Calculated properties

When isolated Pd atom on a suspended pristine InSe monolayer is calculated with rev-vdW-DF2 on r2SCAN+rVV10 geometries (remark: not checked against measurements), the out-of-plane migration barrier through the layer, starting at the deepest site is 1.31 eV. When isolated V atom on a suspended pristine GaSe monolayer is calculated with HSE06+rVV10 on r2SCAN+rVV10 geometries (remark: not checked against measurements; the highest hop lies on one face, not in the crossing), the out-of-plane migration barrier through the layer, starting at the deepest site is 1.41 eV. We ran RPBE on r2SCAN+rVV10 geometries on single Mo atom on unsupported 1H-phase WSe2 monolayer with one W atom removed (remark: not checked against measurements; leaving the opening costs more) and found that its out-of-plane migration barrier through the layer, starting at the deepest site is 7.97 eV. We ran RPBE on r2SCAN+rVV10 geometries on isolated Mn atom on a suspended pristine GaS monolayer (remark: not checked against measurements; assumes that the spin changes freely) and found that its out-of-plane migration barrier through the layer, starting at the deepest site is 1.56 eV. When Sr adatom on a free-standing 1T-SnS2 monolayer with a nearest-neighbour S divacancy across the layer, one vacancy in the top and one in the bottom face is calculated with HSE06+rVV10 on r2SCAN+rVV10 geometries (remark: not checked against measurements; may not be converged), the out-of-plane migration barrier through the layer, starting at the deepest site is 2.70 eV. We ran r2SCAN+rVV10 on one Ca atom on free-standing pristine monolayer 1T-SnS2 (remark: not checked against measurements) and found that its out-of-plane migration barrier through the layer, starting at the deepest site is 3.14 eV. When lone Nb atom on a substrate-free pristine 1T-SnS2 single layer is calculated with rev-vdW-DF2 on r2SCAN+rVV10 geometries (remark: not checked against measurements; may not be converged; assumes that the spin changes freely), the out-of-plane migration barrier through the layer, starting at the deepest site is 3.62 eV. We ran HSE06+rVV10 on r2SCAN+rVV10 geometries on an isolated Ta atom on suspended single-layer h-BN containing a hexavacancy whose 6 edge atoms are each passivated by one H (remark: not checked against measurements; leaving the opening costs more; a lower state that displaces an atom of the sheet isn't counted) and found that its out-of-plane migration barrier through the layer, starting at the deepest site is 0.25 eV. We ran r2SCAN+rVV10 on single-atom Ti on a suspended graphene sheet with a 4O-substituted divacancy rim (remark: not checked against measurements; leaving the opening costs more; a lower state that displaces an atom of the sheet isn't counted) and found that its out-of-plane migration barrier through the layer, starting at the deepest site is 2.27 eV. We ran HSE06+rVV10 on r2SCAN+rVV10 geometries on one Co adatom on free-standing graphene with a V2(H)4 divacancy, i.e. one H bonded to each of the 4 rim atoms (remark: not checked against measurements; assumes that the spin changes freely) and found that its out-of-plane migration barrier through the layer, starting at the deepest site is 1.18 eV. When single Ti atom on freestanding GaSe monolayer with one Se vacancy in the top Se layer is calculated with rev-vdW-DF2 on r2SCAN+rVV10 geometries (remark: not checked against measurements; may not be converged; leaving the opening costs more; a lower state that displaces an atom of the sheet isn't counted), the out-of-plane migration barrier through the layer, starting at the deepest site is 1.89 eV. We ran HSE06+rVV10 on r2SCAN+rVV10 geometries on one Mo atom on free-standing monolayer 1H-MoS2 with O in place of both S atoms of one column (remark: not checked against measurements; assumes that the spin changes freely) and found that its out-of-plane migration barrier through the layer, starting at the deepest site is 3.49 eV. When single Pt atom on freestanding GaSe monolayer with one Se vacancy in the top Se layer is calculated with HSE06+rVV10 on r2SCAN+rVV10 geometries (remark: not checked against measurements; the path crosses beside the opening), the out-of-plane migration barrier through the layer, starting at the deepest site is 3.81 eV. When single Rh atom on freestanding GaSe monolayer with one Se vacancy in the top Se layer is calculated with rev-vdW-DF2 on r2SCAN+rVV10 geometries (remark: not checked against measurements; leaving the opening costs more), the out-of-plane migration barrier through the layer, starting at the deepest site is 3.59 eV. When isolated Ni atom on free-standing monolayer 1H-MoS2 containing a tilt grain boundary of misorientation angle 21.8° made of 5- and 7-membered rings with S-S homoelemental bonds is calculated with HSE06+rVV10 on r2SCAN+rVV10 geometries (remark: not checked against measurements; leaving the opening costs more), the out-of-plane migration barrier through the layer, starting at the deepest site is 1.45 eV. We ran RPBE on r2SCAN+rVV10 geometries on single Al atom on freestanding GaS monolayer with one S vacancy in the top S layer (remark: not checked against measurements; a lower state that displaces an atom of the sheet isn't counted) and found that its out-of-plane migration barrier through the layer, starting at the deepest site is 1.39 eV. When one Li atom on free-standing monolayer 1H-TaS2 with one Ta vacancy is calculated with RPBE on rev-vdW-DF2 geometries (remark: not checked against measurements), the out-of-plane migration barrier through the layer, starting at the deepest site is 0.70 eV. When isolated Pd atom on free-standing monolayer octahedral (1T) PtSe2 with one Pt site vacant is calculated with rev-vdW-DF2 on r2SCAN+rVV10 geometries (remark: not checked against measurements; may not be converged; a much deeper state that heals the lattice may be missing; the highest hop lies on one face, not in the crossing), the out-of-plane migration barrier through the layer, starting at the deepest site is 2.01 eV. When one Re atom on free-standing monolayer h-BN with a single B vacancy whose 3 rim atoms are replaced by O is calculated with RPBE on r2SCAN+rVV10 geometries (remark: not checked against measurements; the top is a crossing of two electronic states; assumes that the spin changes freely), the out-of-plane migration barrier through the layer, starting at the deepest site is 2.07 eV. We ran r2SCAN+rVV10 on isolated Ca atom on a suspended pristine InSe monolayer (remark: not checked against measurements; may not be converged) and found that its out-of-plane migration barrier through the layer, starting at the deepest site is 2.17 eV. We ran RPBE on r2SCAN+rVV10 geometries on one Sc atom on a perfect, vacancy-free 1H-MoTe2 ML sheet (freestanding) (remark: not checked against measurements; assumes that the spin changes freely) and found that its out-of-plane migration barrier through the layer, starting at the deepest site is 2.29 eV. When one Au atom on free-standing pristine hexagonal bilayer SiO2 is calculated with r2SCAN+rVV10 (remark: not checked against measurements), the out-of-plane migration barrier through the layer, starting at the deepest site is 0.91 eV. When single Na atom on unsupported 1H-phase WSe2 monolayer with one W atom removed is calculated with r2SCAN+rVV10 (remark: not checked against measurements; leaving the opening costs more), the out-of-plane migration barrier through the layer, starting at the deepest site is 1.25 eV. When Re adatom on porous free-standing graphene lacking one six-atom ring, with 6 in-plane O atoms taking the place of the rim atoms is calculated with r2SCAN+rVV10 (remark: not checked against measurements; a lower state that displaces an atom of the sheet isn't counted), the out-of-plane migration barrier through the layer, starting at the deepest site is 2.39 eV.